Computed values

tetragonal perovskite strontium hafnium oxide, (100) surface, 5.8 Å film by DFT-PBE -> average distance from each atom to its closest neighbor 2.095 angstrom, height difference between the highest and lowest nuclei in the film 4.754 angstrom, shortest nearest-neighbor distance 1.929 angstrom
WMoTe<sub>4</sub> (P-6m2), tellurium-site arsenic (next to 3 W), 1 in 16 by PBE+rVV10L (remark: doubtful: it includes the strain energy of another functional's geometry) -> substitution energy 0.60 eV
InGaO<sub>3</sub> (R3c) by DFT-PBEsol -> stiffness matrix element C44 65.96 GPa, VRH Poisson's ratio 0.312, polycrystalline P-wave velocity 6.285 km/s, shear sound speed (polycrystalline) 3.283 km/s, Debye temperature Θ<sub>D</sub> from the average sound velocity 491.3 K
Hf (P6/mmm), (0001) surface, 16.2 Å film by DFT-PBE -> average DOS within approximately ±0.2 eV of the Fermi level 0.730 states/eV per atom
β-brass (CuZn) by r²SCAN+D3(BJ) -> average DOS within approximately ±0.4 eV of the Fermi level 0.241 states/eV per atom
Al<sub>3</sub>InSb<sub>4</sub> (P-43m) by B3LYP -> computed band gap 2.11 eV
(100)-oriented Cd3SSeTe surface (Imm2), 4.4 Å thick film by DFT-PBEsol -> VBM depth below vacuum 5.45 eV
silicon monoarsenide, sheet by DFT-PBEsol -> computed band gap 1.47 eV